First-principles data

Compound & Space group & Case & Theory & Remark & Result \\
\hline
F-modified (100) Si (2×1 reconstruction, starting termination of one Cl per dimer atom, 5.1 F-for-Cl substitutions per nm²) & - & recoil ejection of SiF from the surface, recoil: 8.482 eV to whole SiF, direction: outward normal, Si-Si bonds to surface: 3, depth of group's Si below highest atom: 1.93 Å, cell: 1.18 nm², temperature: 0 K, one trajectory & r2SCAN molecular dynamics & - & gain in potential energy (at 9 fs) 1.00 eV; gain in potential energy (at 18.85 fs) 2.94 eV; gain in potential energy (at 30.7 fs) 4.60 eV; gain in potential energy (at 45.44 fs) 5.29 eV; gain in potential energy (at 61.2 fs) 5.61 eV; gain in potential energy (at 80.99 fs) 6.03 eV \\
3C-carborundum & - & H interstitial, defects of charge -1 at 1 × 10²⁰ cm⁻³, no scattering by free electrons or holes & r2SCAN + T-matrix and Boltzmann transport & this method missed its lab check on dopants that give free carriers; the defect's scattering is probably a little low; may not be converged in the phonon mesh & lattice thermal conductivity at 300 K (free paths limited by boundaries to 20 nm) 32.2 W/(m K); lattice thermal conductivity at 300 K (free paths limited by boundaries to 100 nm) 77.7 W/(m K); lattice thermal conductivity at 300 K (free paths limited by boundaries to 1000 nm) 159 W/(m K) \\
InP (001) (2x4 mixed-dimer reconstruction, otherwise clean) & - & reaction CH3* → CH3(g) (desorption of a radical) at a surface In atom, adjacent to a bare phosphorus site, in-plane cell area 2.77 nm² & HSE06-D3(BJ)//r2SCAN+rVV10 & not checked against measurements & desorption energy 1.13 eV \\
Co at the Σ9 (114)[1-10] symmetric tilt grain boundary in fcc Cu & - & substituting for Cu 3.2 Å from the boundary plane, one solute atom per 1.08 nm² & r²SCAN & this method missed its lab check & segregation energy from a substitutional site in bulk Cu (negative if bound) 0.02 eV \\
substitutional N on the O site in amorphous In-Zn-O (In:Zn = 1:2) & - & at an O site originally bonded to Zn at 1.93 Å, Zn at 2.07 Å, Zn at 2.07 Å, Zn at 2.15 Å, Zn at 2.16 Å & HSE06 (relaxed in HSE06) & a learned potential made the glass; not checked against measurements, and a related check on crystals missed; one site in one model & effective correlation energy U -0.25 eV \\
Ru(10$\bar{1}$5) surface covered with Me-amd ligands & - & 1.69 nm² cell, Me-amd: N,N'-dimethylacetamidinate & optB88-vdW//rev-vdW-DF2 & not checked against measurements & mean formation energy per adsorbate (0.6 per nm², against CH4(g), NH3(g) and H2(g)) 1.80 eV; mean formation energy per adsorbate (1.2 per nm², against CH4(g), NH3(g) and H2(g)) 2.00 eV; mean formation energy per adsorbate (1.8 per nm², against CH4(g), NH3(g) and H2(g)) 2.08 eV; mean formation energy per adsorbate (2.4 per nm², against CH4(g), NH3(g) and H2(g)) 2.16 eV; mean formation energy per adsorbate (3.0 per nm², against CH4(g), NH3(g) and H2(g)) 2.31 eV; mean formation energy per adsorbate (3.5 per nm², against CH4(g), NH3(g) and H2(g)) 2.52 eV \\
free pair of neutral argon and niobium atoms & - & lowest-energy state found, zero impact parameter, as a function of c.m. collision energy & scalar-relativistic Hartree-Fock & not checked against measurements & distance of closest approach (at 1 eV) 2.340 Å; distance of closest approach (at 3 eV) 2.042 Å; distance of closest approach (at 10 eV) 1.719 Å; distance of closest approach (at 30 eV) 1.408 Å; distance of closest approach (at 100 eV) 1.073 Å; distance of closest approach (at 300 eV) 0.812 Å \\
gas-phase dissociative ionization e⁻ + W(CO)5(NCMe) → W(CO)5 + MeCN⁺ + 2 e⁻ & - & NCMe: acetonitrile & r2SCAN-D4//ωB97X-D3(BJ) & not checked against measurements & thermochemical threshold energy at 0 K 13.26 eV \\
free pair of neutral boron and cobalt atoms & - & pair energy minus the sum of the isolated-atom energies, lowest state found & scalar-relativistic CCSD(T) & not checked against measurements & interaction energy (1.4 Å apart) -1.200 eV \\
bixbyite In2O3 & Ia-3 & Cr on In's site, on the In site with 6 O neighbours at a mean 2.18 Å, net spin 2 μB at charge +1 and 3 μB at charge 0, in a metastable form at charge +1 & DD-r2SCAN & - & mass-weighted displacement ΔQ between the charge states (+1/0) 1.52 amu^½ Å; largest displacement of an atom between the charge states (+1/0) 0.14 Å \\
InGaZnO$_4$ (indium gallium zinc oxide) & P2/m & O self-interstitial neighboring a H interstitial, Ga and Zn ordered in rows, charge +1, on the O site with 1 Ga at 1.94 Å and 3 In at 2.21 to 2.23 Å, atom: Ga with 5 O at 1.86 to 2.11 Å, 2.4 Å from the defect & r²SCAN & - & Bader charge of Ga (ground state) 1.93 e; change in the Bader charge of Ga (from the perfect crystal) 0.00 e \\
F on O's site in amorphous In-Ga-Zn oxide (In:Ga:Zn = 10:1:1) & - & at an O site originally bonded to In at 2.11 Å, In at 2.18 Å, In at 2.20 Å, In at 2.44 Å, Fermi level at the conduction band minimum, against ½F2 and ½O2 & HISS & a learned potential made the glass; not checked against measurements; one site in one model & formation energy (charge +1) -1.37 eV \\